DFT results

ωB97M-V/SMD//B3LYP-D4 with no outer waters and a literature proton hydration energy gives the aqueous half-reaction [Cu(C2H3N3)2(H2O)3]²⁺ + e⁻ ⇌ [Cu(C2H3N3)2]⁺ + 3 H2O (ligand, in any protonation state: 1,2,4-triazole) (remark: this method missed its lab check; the method's mean absolute error on like measurements is 0.49 V) a standard-state reduction potential referenced to SHE of 0.97 V.
r2SCAN-D4/SMD//B3LYP-D4 with no outer waters and a literature proton hydration energy gives the aqueous half-reaction [Cu(H2O)6]²⁺ + e⁻ ⇌ [Cu(H2O)4]⁺ + 2 H2O (remark: the same calculation in ωB97M-V/SMD missed its lab check; the method's mean absolute error on like measurements is 0.26 V) a standard-state reduction potential referenced to SHE of 0.31 V.
ωB97M-V/SMD//B3LYP-D4 with 12 explicit outer waters plus a DLPNO-CCSD(T) correction found without them predicts that the aqueous half-reaction [AsO(OH)3] + 2 e⁻ ⇌ [AsO2(OH)]²⁻ + H2O (remark: the method's mean absolute error on like measurements is 0.09 V) has a standard-state reduction potential referenced to SHE of -0.21 V.
PBE0-D3(BJ)/SMD//B3LYP-D4 with 12 explicit outer waters predicts that the aqueous half-reaction [CrO2F2(OH)]⁻ + H2O + 3 H⁺ + 3 e⁻ ⇌ [CrF2(OH)2(H2O)2]⁻ (remark: the method's mean absolute error on like measurements is 0.19 V) has a standard-state reduction potential referenced to SHE of 1.70 V.
LC-ωPBE-D3(BJ)/SMD//B3LYP-D4 with no outer waters and a literature proton hydration energy predicts that the aqueous half-reaction [Pd(OH)4(H2O)2] + 2 e⁻ ⇌ [Pd(OH)4]²⁻ + 2 H2O (remark: the same calculation in ωB97M-V/SMD missed its lab check; the method's mean absolute error on like measurements is 0.44 V) has a standard-state reduction potential referenced to SHE of 0.92 V.
r2SCAN-D4/SMD//B3LYP-D4 with 12 explicit outer waters gives the aqueous half-reaction [MoOF3(OH)(H2O)]⁻ + H⁺ + e⁻ ⇌ [MoF3(OH)2(H2O)]⁻ (remark: the method's mean absolute error on like measurements is 0.30 V) a standard-state reduction potential referenced to SHE of -0.55 V.
PBE0-D3(BJ)/SMD//B3LYP-D4 with 12 explicit outer waters predicts that the aqueous half-reaction [Cu(OH)2(H2O)3] + H⁺ + e⁻ ⇌ [Cu(OH)(H2O)] + 3 H2O (remark: the method's mean absolute error on like measurements is 0.19 V) has a standard-state reduction potential referenced to SHE of 0.66 V.
PBE0-D3(BJ)/SMD//B3LYP-D4 with no outer waters and a literature proton hydration energy gives the aqueous half-reaction [Ce(HO2)(H2O)7]³⁺ + e⁻ ⇌ [Ce(HO2)(H2O)6]²⁺ + H2O (ligand, in any protonation state: peroxide) (remark: the same calculation in ωB97M-V/SMD missed its lab check; the method's mean absolute error on like measurements is 0.38 V) a standard-state reduction potential referenced to SHE of 1.75 V.
ωB97M-V/SMD//B3LYP-D4 with 12 explicit outer waters gives the aqueous half-reaction [VOCl(H2O)4]⁺ + e⁻ ⇌ [VCl(OH)2(H2O)3] (remark: the method's mean absolute error on like measurements is 0.19 V) a standard-state reduction potential referenced to SHE of 0.41 V.
LC-ωPBE-D3(BJ)/SMD//B3LYP-D4 with no outer waters and a literature proton hydration energy predicts that the aqueous half-reaction [MnF4(H2O)2]⁻ + e⁻ ⇌ [MnF4]²⁻ + 2 H2O (remark: the same calculation in ωB97M-V/SMD missed its lab check; the method's mean absolute error on like measurements is 0.44 V) has a standard-state reduction potential referenced to SHE of 0.07 V.
LC-ωPBE-D3(BJ)/SMD//B3LYP-D4 with no outer waters and a literature proton hydration energy gives the aqueous half-reaction [SnF2(OH)2(H2O)2] + 2 e⁻ ⇌ [SnF2(OH)2]²⁻ + 2 H2O (remark: the same calculation in ωB97M-V/SMD missed its lab check; the method's mean absolute error on like measurements is 0.44 V) a standard-state reduction potential referenced to SHE of -0.57 V.
r2SCAN-D4/SMD//B3LYP-D4 with no outer waters and a literature proton hydration energy gives the aqueous half-reaction [FeCl2(H2O)4]⁺ + e⁻ ⇌ [FeCl2(H2O)4] (remark: the same calculation in ωB97M-V/SMD missed its lab check; the method's mean absolute error on like measurements is 0.26 V) a standard-state reduction potential referenced to SHE of 0.30 V.
r2SCAN-D4/SMD//B3LYP-D4 with 12 explicit outer waters predicts that the aqueous half-reaction [MoO2Cl(OH)(H2O)2] + e⁻ ⇌ [MoOCl(OH)3(H2O)]⁻ (remark: the method's mean absolute error on like measurements is 0.30 V) has a standard-state reduction potential referenced to SHE of -0.31 V.
ωB97M-V/SMD//B3LYP-D4 with no outer waters and a literature proton hydration energy gives the aqueous half-reaction [Fe(CN)5(H2O)]²⁻ + e⁻ ⇌ [Fe(CN)5(H2O)]³⁻ (ligand, in any protonation state: cyanide) (remark: this method missed its lab check; the method's mean absolute error on like measurements is 0.49 V; a species may have a lower form) a standard-state reduction potential referenced to SHE of 0.18 V.
ωB97M-V/SMD//B3LYP-D4 with 12 explicit outer waters predicts that the aqueous half-reaction [SnCl2(OH)2(H2O)2] + 2 H⁺ + 2 e⁻ ⇌ [SnCl2(H2O)2] + 2 H2O (remark: the method's mean absolute error on like measurements is 0.19 V) has a standard-state reduction potential referenced to SHE of 0.12 V.
ωB97M-V/C-PCM//B3LYP-D4 with no outer waters and a literature proton hydration energy gives the aqueous half-reaction [Fe(NH3)4(H2O)2]³⁺ + e⁻ ⇌ [Fe(NH3)4(H2O)2]²⁺ (remark: the same calculation in ωB97M-V/SMD missed its lab check; a species may have a lower form) a standard-state reduction potential referenced to SHE of 1.72 V.
PBE0-D3(BJ)/SMD//B3LYP-D4 with 12 explicit outer waters gives the reduction half-cell [Sb(OH)₄(H₂O)₂]⁺ + 2 e⁻ ⇌ [Sb(OH)₄]⁻ + 2 H₂O (aqueous) (remark: the method's mean absolute error on like measurements is 0.19 V) a standard-state reduction potential referenced to SHE of 0.33 V.
ωB97M-V/SMD//B3LYP-D4 with 12 explicit outer waters gives the aqueous half-reaction [SnF2(H2O)4]²⁺ + 2 e⁻ ⇌ [SnF2(H2O)] + 3 H2O (remark: the method's mean absolute error on like measurements is 0.19 V) a standard-state reduction potential referenced to SHE of 0.12 V.
LC-ωPBE-D3(BJ)/SMD//B3LYP-D4 with no outer waters and a literature proton hydration energy gives the aqueous half-reaction [CrF(H2O)5]²⁺ + e⁻ ⇌ [CrF(H2O)5]⁺ (remark: the same calculation in ωB97M-V/SMD missed its lab check; the method's mean absolute error on like measurements is 0.44 V) a standard-state reduction potential referenced to SHE of -0.05 V.
ωB97M-V/C-PCM//B3LYP-D4 with no outer waters and a literature proton hydration energy predicts that the aqueous half-reaction [Fe(C5H7O2)(H2O)4]²⁺ + e⁻ ⇌ [Fe(C5H7O2)(H2O)4]⁺ (ligand, in any protonation state: acetylacetonate) (remark: the same calculation in ωB97M-V/SMD missed its lab check) has a standard-state reduction potential referenced to SHE of 1.58 V.
ωB97M-V/SMD//B3LYP-D4 with no outer waters and a literature proton hydration energy predicts that the aqueous half-reaction [Cr(H2O)6]³⁺ + e⁻ ⇌ [Cr(H2O)6]²⁺ (remark: this method missed its lab check; the method's mean absolute error on like measurements is 0.49 V) has a standard-state reduction potential referenced to SHE of 0.56 V.
LC-ωPBE-D3(BJ)/SMD//B3LYP-D4 with no outer waters predicts that the aqueous half-reaction [Cr(OH)3(H2O)3] + H⁺ + e⁻ ⇌ [Cr(OH)2(H2O)3] + H2O (remark: the same calculation in ωB97M-V/SMD missed its lab check; the method's mean absolute error on like measurements is 0.44 V) has a standard-state reduction potential referenced to SHE of -0.20 V.
PBE0-D3(BJ)/SMD//B3LYP-D4 with no outer waters predicts that the formation of [Mo(OH)₂(H₂O)₄]⁺ by H⁺-coupled single-electron reduction of [Mo(OH)₃(H₂O)₃]⁺ in water (remark: the same calculation in ωB97M-V/SMD missed its lab check; the method's mean absolute error on like measurements is 0.38 V) has a standard-state reduction potential referenced to SHE of -0.16 V.
ωB97M-V/SMD//B3LYP-D4 with no outer waters gives the aqueous half-reaction [Cr(OH)(H2O)5]²⁺ + H⁺ + e⁻ ⇌ [Cr(H2O)6]²⁺ (remark: this method missed its lab check; the method's mean absolute error on like measurements is 0.49 V) a standard-state reduction potential referenced to SHE of 0.22 V.
DLPNO-CCSD(T)/CBS//B3LYP-D4 plus ωB97M-V/SMD solvation with no outer waters predicts that the aqueous half-reaction [Ge(OH)3(H2O)2]⁺ + 2 H⁺ + 2 e⁻ ⇌ [Ge(OH)(H2O)3]⁺ + H2O (remark: the same calculation in ωB97M-V/SMD missed its lab check; the method's mean absolute error on like measurements is 0.29 V) has a standard-state reduction potential referenced to SHE of -0.06 V.
r2SCAN-D4/SMD//B3LYP-D4 with no outer waters predicts that the aqueous half-reaction [Ru(OH)4(H2O)2] + H⁺ + e⁻ ⇌ [Ru(OH)3(H2O)3] (remark: the same calculation in ωB97M-V/SMD missed its lab check; the method's mean absolute error on like measurements is 0.26 V) has a standard-state reduction potential referenced to SHE of 0.02 V.
PBE0-D3(BJ)/SMD//B3LYP-D4 with no outer waters and a literature proton hydration energy gives the aqueous half-reaction [Co(C3H4N2)(H2O)5]³⁺ + e⁻ ⇌ [Co(C3H4N2)(H2O)5]²⁺ (ligand, in any protonation state: imidazole) (remark: the same calculation in ωB97M-V/SMD missed its lab check; the method's mean absolute error on like measurements is 0.38 V; a ligand is largely a radical, so the oxidation state is only formal; a species may have a lower form) a standard-state reduction potential referenced to SHE of 2.24 V.
PBE0-D3(BJ)/SMD//B3LYP-D4 with 12 explicit outer waters gives the aqueous half-reaction [RuOF5]⁻ + 2 H⁺ + 2 e⁻ ⇌ [RuF5(H2O)]⁻ (remark: the method's mean absolute error on like measurements is 0.19 V; a closed shell was kept, though an open one is lower) a standard-state reduction potential referenced to SHE of 2.04 V.
ωB97M-V/C-PCM//B3LYP-D4 with no outer waters predicts that the formation of [VOCl(H₂O)₄]⁺ by H⁺-coupled single-electron reduction of [VOCl(OH)(H₂O)₃]⁺ in water (remark: the same calculation in ωB97M-V/SMD missed its lab check) has a standard-state reduction potential referenced to SHE of 1.68 V.
PBE0-D3(BJ)/SMD//B3LYP-D4 with no outer waters and a literature proton hydration energy predicts that the aqueous half-reaction [Mn(H2O)6]³⁺ + e⁻ ⇌ [Mn(H2O)6]²⁺ (remark: the same calculation in ωB97M-V/SMD missed its lab check; the method's mean absolute error on like measurements is 0.38 V) has a standard-state reduction potential referenced to SHE of 2.40 V.
r2SCAN-D4/SMD//B3LYP-D4 with no outer waters and a literature proton hydration energy predicts that the aqueous half-reaction [Ir(NH3)5(H2O)]⁴⁺ + e⁻ ⇌ [Ir(NH3)5(H2O)]³⁺ (remark: the same calculation in ωB97M-V/SMD missed its lab check; the method's mean absolute error on like measurements is 0.26 V) has a standard-state reduction potential referenced to SHE of 2.56 V.
LC-ωPBE-D3(BJ)/SMD//B3LYP-D4 with no outer waters and a literature proton hydration energy gives the aqueous half-reaction [Ti(OH)(H2O)5]³⁺ + e⁻ ⇌ [Ti(OH)(H2O)5]²⁺ (remark: the same calculation in ωB97M-V/SMD missed its lab check; the method's mean absolute error on like measurements is 0.44 V) a standard-state reduction potential referenced to SHE of 1.37 V.